Computed values

Task: estimate the rev-vdW-DF2 result for Ni(111) with an adlayer of B atoms (surface cell area 0.85 nm²) (remark: not checked against measurements; the surface itself rearranges; lies above a mixture of thinner and denser layers in rev-vdW-DF2).
Answer: mean formation energy per adsorbate (4.7 per nm², against BH3(g) and H2(g)) -1.36 eV

Q: What does r2SCAN+rVV10//rev-vdW-DF2 give for an adlayer of atomic N on Si-terminated tetragonal WSi2(112) (1.24 nm² cell) (remark: not checked against measurements; the surface itself rearranges; may be far too high, as forms that rebuild the surface were set aside)?
A: The mean formation energy per adsorbate (12.1 per nm², against N2(g)) is -0.82 eV and the mean formation energy per adsorbate (12.9 per nm², against N2(g)) is -0.77 eV.

Task: estimate the r2SCAN+rVV10//rev-vdW-DF2 result for an adlayer of CH2CHCH2 on Mo(110) (1.12 nm² cell).
Answer: mean formation energy per adsorbate (0.9 per nm², against CH4(g) and H2(g)) 1.22 eV, mean formation energy per adsorbate (1.8 per nm², against CH4(g) and H2(g)) 1.22 eV, mean formation energy per adsorbate (2.7 per nm², against CH4(g) and H2(g)) 1.24 eV, mean formation energy per adsorbate (3.6 per nm², against CH4(g) and H2(g)) 1.43 eV, mean formation energy per adsorbate (4.5 per nm², against CH4(g) and H2(g)) 1.83 eV and mean formation energy per adsorbate (5.3 per nm², against CH4(g) and H2(g)) 2.27 eV

Task: estimate the r2SCAN+rVV10//rev-vdW-DF2 result for Si-terminated C54-TiSi₂(111) with an adlayer of F atoms (surface cell area 1.36 nm²) (remark: not checked against measurements; the surface itself rearranges; lies above a mixture of thinner and denser layers in rev-vdW-DF2).
Answer: mean formation energy per adsorbate (2.2 per nm², against F2(g)) -4.11 eV

Q: What does RPBE//rev-vdW-DF2 give for a layer of adsorbed OH on Si-terminated TiSi(210) (lattice parameters b < c < a) (surface cell area 0.97 nm²) (remark: not checked against measurements; at best metastable in rev-vdW-DF2)?
A: The mean formation energy per adsorbate (8.2 per nm², against H2O(g) and H2(g)) is -0.45 eV and the mean formation energy per adsorbate (10.3 per nm², against H2O(g) and H2(g)) is -0.38 eV.

Task: estimate the rev-vdW-DF2 result for an ε-TaN(101̄1) slab with a layer of Ta adatoms on its N-terminated surface (surface cell area 1.12 nm²) (remark: not checked against measurements; lies above a mixture of thinner and denser layers in rev-vdW-DF2).
Answer: mean formation energy per adsorbate (3.6 per nm², against Ta(s)) 0.94 eV, mean formation energy per adsorbate (5.4 per nm², against Ta(s)) 0.86 eV, mean formation energy per adsorbate (7.1 per nm², against Ta(s)) 0.78 eV, mean formation energy per adsorbate (8.9 per nm², against Ta(s)) 0.69 eV, mean formation energy per adsorbate (10.7 per nm², against Ta(s)) 0.60 eV and mean formation energy per adsorbate (12.5 per nm², against Ta(s)) 0.54 eV

Task: estimate the rev-vdW-DF2 result for an adlayer of atomic C on Al-terminated γ-TiAl(110) (1.37 nm² cell) (remark: not checked against measurements; a forced packing, past saturation).
Answer: mean formation energy per adsorbate (12.4 per nm², against CH4(g) and H2(g)) 2.02 eV

Task: estimate the RPBE//rev-vdW-DF2 result for an adlayer of atomic B on Ir(211) (1.09 nm² cell) (remark: the surface itself rearranges; lies above a mixture of thinner and denser layers in rev-vdW-DF2).
Answer: mean formation energy per adsorbate (14.6 per nm², against BH3(g) and H2(g)) -1.13 eV, mean formation energy per adsorbate (16.4 per nm², against BH3(g) and H2(g)) -1.12 eV and mean formation energy per adsorbate (21.9 per nm², against BH3(g) and H2(g)) -1.01 eV

Q: What does rev-vdW-DF2 give for CH₃C adlayer on the Si-terminated Mo₅Si₃ (110) facet (surface cell area 1.01 nm²) (remark: not checked against measurements; at best metastable in rev-vdW-DF2)?
A: The mean formation energy per adsorbate (9.0 per nm², against CH4(g) and H2(g)) is 1.89 eV.

Q: What does rev-vdW-DF2 give for an adlayer of acac on Rh(211) (1.07 nm² cell, acac: acetylacetonate) (remark: not checked against measurements; a forced packing, past saturation)?
A: The mean formation energy per adsorbate (5.6 per nm², against CH4(g), H2O(g) and H2(g)) is 5.82 eV.

Q: What does optB88-vdW//rev-vdW-DF2 give for N adlayer on the Al-terminated RuAl(100) surface (surface cell area 1.07 nm²) (remark: not checked against measurements)?
A: The mean formation energy per adsorbate (0.9 per nm², against N2(g)) is -0.66 eV and the mean formation energy per adsorbate (11.2 per nm², against N2(g)) is -0.83 eV.

Q: What does optB88-vdW//rev-vdW-DF2 give for an adlayer of CH₃O on Si-terminated IrSi(011) (axes b < a < c) (surface cell area 1.57 nm²) (remark: not checked against measurements)?
A: The mean formation energy per adsorbate (0.6 per nm², against CH4(g), H2O(g) and H2(g)) is -0.30 eV, the mean formation energy per adsorbate (2.5 per nm², against CH4(g), H2O(g) and H2(g)) is -0.34 eV, the mean formation energy per adsorbate (3.8 per nm², against CH4(g), H2O(g) and H2(g)) is -0.35 eV and the mean formation energy per adsorbate (5.1 per nm², against CH4(g), H2O(g) and H2(g)) is -0.35 eV.

Task: estimate the r2SCAN+rVV10//rev-vdW-DF2 result for OH adlayer on the Si-terminated NbSi₂ (101̄2) facet (surface cell area 1.53 nm²) (remark: not checked against measurements; the surface itself rearranges; at best metastable in rev-vdW-DF2; may be far too high, as forms that rebuild the surface were set aside).
Answer: mean formation energy per adsorbate (19.6 per nm², against H2O(g) and H2(g)) -0.96 eV

Task: estimate the rev-vdW-DF2 result for CN adsorbed on Si-terminated tetragonal MoSi₂(112) (surface cell area 1.24 nm²) (remark: not checked against measurements; the surface itself rearranges; at best metastable in rev-vdW-DF2; lies above a mixture of thinner and denser layers in rev-vdW-DF2).
Answer: mean formation energy per adsorbate (6.5 per nm², against CH4(g), NH3(g) and H2(g)) 2.73 eV

Q: What does optB88-vdW//rev-vdW-DF2 give for NH adsorbed on N/Ti-terminated TiN(100) (surface cell area 1.07 nm²) (remark: not checked against measurements; the surface itself rearranges)?
A: The mean formation energy per adsorbate (8.4 per nm², against NH3(g) and H2(g)) is 0.78 eV and the mean formation energy per adsorbate (9.3 per nm², against NH3(g) and H2(g)) is 0.82 eV.

Q: What does optB88-vdW//rev-vdW-DF2 give for an adlayer of SiF on Ni/Si-terminated NiSi(111) (1.16 nm² cell) (remark: not checked against measurements)?
A: The mean formation energy per adsorbate (0.9 per nm², against HF(g), SiH4(g) and H2(g)) is -1.97 eV, the mean formation energy per adsorbate (3.5 per nm², against HF(g), SiH4(g) and H2(g)) is -1.71 eV, the mean formation energy per adsorbate (6.9 per nm², against HF(g), SiH4(g) and H2(g)) is -1.52 eV, the mean formation energy per adsorbate (8.6 per nm², against HF(g), SiH4(g) and H2(g)) is -1.48 eV, the mean formation energy per adsorbate (10.4 per nm², against HF(g), SiH4(g) and H2(g)) is -1.47 eV and the mean formation energy per adsorbate (13.0 per nm², against HF(g), SiH4(g) and H2(g)) is -1.14 eV.

Task: estimate the rev-vdW-DF2 result for atomic Al adsorbed on Al/Rh-terminated RhAl(110) (surface cell area 1.01 nm²) (remark: not checked against measurements).
Answer: mean formation energy per adsorbate (1.0 per nm², against Al(s)) -0.60 eV, mean formation energy per adsorbate (4.0 per nm², against Al(s)) -0.53 eV, mean formation energy per adsorbate (11.9 per nm², against Al(s)) -0.41 eV, mean formation energy per adsorbate (13.8 per nm², against Al(s)) -0.38 eV and mean formation energy per adsorbate (15.8 per nm², against Al(s)) -0.35 eV

Q: What does RPBE//rev-vdW-DF2 give for an adlayer of SiF on Si-terminated TaSi2(10-12) (1.53 nm² cell) (remark: not checked against measurements; the surface itself rearranges; lies above a mixture of thinner and denser layers in rev-vdW-DF2)?
A: The mean formation energy per adsorbate (5.9 per nm², against HF(g), SiH4(g) and H2(g)) is -1.15 eV.

Q: What does RPBE//rev-vdW-DF2 give for acac/Cu(111) (0.9 nm² cell, acac: acetylacetonate) (remark: not checked against measurements)?
A: The mean formation energy per adsorbate (1.1 per nm², against CH4(g), H2O(g) and H2(g)) is 7.05 eV, the mean formation energy per adsorbate (2.2 per nm², against CH4(g), H2O(g) and H2(g)) is 7.11 eV, the mean formation energy per adsorbate (3.3 per nm², against CH4(g), H2O(g) and H2(g)) is 7.36 eV, the mean formation energy per adsorbate (4.4 per nm², against CH4(g), H2O(g) and H2(g)) is 7.82 eV and the mean formation energy per adsorbate (5.5 per nm², against CH4(g), H2O(g) and H2(g)) is 8.42 eV.

Task: estimate the RPBE//rev-vdW-DF2 result for an adlayer of BH on Pt(111) (1.29 nm² cell).
Answer: mean formation energy per adsorbate (14.8 per nm², against BH3(g) and H2(g)) -1.29 eV

Q: What does r2SCAN+rVV10//rev-vdW-DF2 give for H-adatom-covered HfSi(210) (Si-terminated, axes b < c < a) (surface cell area 1.07 nm²) (remark: not checked against measurements; the surface itself rearranges; at best metastable in rev-vdW-DF2)?
A: The mean formation energy per adsorbate (23.4 per nm², against H2(g)) is -0.05 eV.

Q: What does optB88-vdW//rev-vdW-DF2 give for atomic H adsorbed on Si-terminated RhSi(011) (MnP structure type, axes b < a < c) (surface cell area 1.58 nm²) (remark: not checked against measurements; lies above a mixture of thinner and denser layers in rev-vdW-DF2)?
A: The mean formation energy per adsorbate (2.5 per nm², against H2(g)) is -0.29 eV and the mean formation energy per adsorbate (5.1 per nm², against H2(g)) is -0.30 eV.

Q: What does optB88-vdW//rev-vdW-DF2 give for an adlayer of OH on Sc/Si-terminated ScSi(010) (axes c < a < b) (1.16 nm² cell) (remark: not checked against measurements)?
A: The mean formation energy per adsorbate (0.9 per nm², against H2O(g) and H2(g)) is -1.93 eV and the mean formation energy per adsorbate (3.4 per nm², against H2O(g) and H2(g)) is -1.98 eV.

Task: estimate the RPBE//rev-vdW-DF2 result for an adlayer of C2H5 on Ru(0001) (1.02 nm² cell).
Answer: mean formation energy per adsorbate (7.9 per nm², against CH4(g) and H2(g)) 2.30 eV and mean formation energy per adsorbate (8.8 per nm², against CH4(g) and H2(g)) 2.59 eV

Task: estimate the rev-vdW-DF2 result for SiCl adlayer on the Si-terminated CoSi₂ (111) facet (surface cell area 1.12 nm²) (remark: not checked against measurements; lies above a mixture of thinner and denser layers in rev-vdW-DF2).
Answer: mean formation energy per adsorbate (3.6 per nm², against SiH4(g), HCl(g) and H2(g)) -1.55 eV and mean formation energy per adsorbate (9.0 per nm², against SiH4(g), HCl(g) and H2(g)) -1.32 eV

Task: estimate the rev-vdW-DF2 result for CN adsorbed on Al/Co-terminated CoAl(110) (surface cell area 0.91 nm²) (remark: not checked against measurements).
Answer: mean formation energy per adsorbate (1.1 per nm², against CH4(g), NH3(g) and H2(g)) 1.63 eV, mean formation energy per adsorbate (2.2 per nm², against CH4(g), NH3(g) and H2(g)) 1.61 eV, mean formation energy per adsorbate (3.3 per nm², against CH4(g), NH3(g) and H2(g)) 1.60 eV, mean formation energy per adsorbate (4.4 per nm², against CH4(g), NH3(g) and H2(g)) 1.57 eV, mean formation energy per adsorbate (5.5 per nm², against CH4(g), NH3(g) and H2(g)) 1.75 eV and mean formation energy per adsorbate (6.6 per nm², against CH4(g), NH3(g) and H2(g)) 1.90 eV

Task: estimate the rev-vdW-DF2 result for Cp/HfN(100) (Hf/N-terminated) (surface cell area 1.54 nm²) (remark: not checked against measurements; the program warned about an electronic state).
Answer: mean formation energy per adsorbate (3.2 per nm², against CH4(g) and H2(g)) 4.30 eV, mean formation energy per adsorbate (3.9 per nm², against CH4(g) and H2(g)) 4.60 eV and mean formation energy per adsorbate (4.5 per nm², against CH4(g) and H2(g)) 4.79 eV

Q: What does optB88-vdW//rev-vdW-DF2 give for Cp/Al₃Sc(111) (Al/Sc-terminated) (surface cell area 2.03 nm²) (remark: not checked against measurements; the surface itself rearranges; at best metastable in rev-vdW-DF2; a forced packing, past saturation)?
A: The mean formation energy per adsorbate (3.9 per nm², against CH4(g) and H2(g)) is 5.03 eV.

Task: estimate the RPBE//rev-vdW-DF2 result for an adlayer of atomic Pt on Si-terminated PtSi(011) (axes b < a < c) (surface cell area 1.58 nm²) (remark: not checked against measurements; the surface itself rearranges; may be far too high, as forms that rebuild the surface were set aside).
Answer: mean formation energy per adsorbate (17.7 per nm², against Pt(s)) -0.06 eV

Task: estimate the rev-vdW-DF2 result for an adlayer of atomic Ni on Ni-terminated δ-Ni2Si(100) (axes b < a < c) (1.05 nm² cell) (remark: not checked against measurements; lies above a mixture of thinner and denser layers in rev-vdW-DF2).
Answer: mean formation energy per adsorbate (7.6 per nm², against Ni(s)) 0.23 eV, mean formation energy per adsorbate (11.5 per nm², against Ni(s)) 0.28 eV, mean formation energy per adsorbate (13.4 per nm², against Ni(s)) 0.26 eV and mean formation energy per adsorbate (17.2 per nm², against Ni(s)) 0.21 eV

Task: estimate the r2SCAN+rVV10//rev-vdW-DF2 result for an adlayer of CH on Ru/Si-terminated CsCl-type RuSi(110) (0.97 nm² cell) (remark: not checked against measurements).
Answer: mean formation energy per adsorbate (12.3 per nm², against CH4(g) and H2(g)) 1.87 eV